Task: estimate the HSE06 on r2SCAN geometries result for an O atom (bonded to 2 In and 2 Zn; 3.93 Å from the defect) at interstitial H (charge -1; as a hydroxyl; nearest metals Ga at 2.4 Å, In at 2.5 Å, In at 2.8 Å, In at 3.2 Å and Zn at 3.3 Å) in InGaZnO4 quenched into the amorphous state at 3 K ps⁻¹ (remark: such values missed their lab check; a learned potential made the glass; it may ionize in a larger cell; metals trap two of the electrons, and in HSE06 such forms are almost never as stable as charge +1; includes a lasting rearrangement of the glass).
Answer: quadrupole coupling C_Q of ¹⁷O 2.07 MHz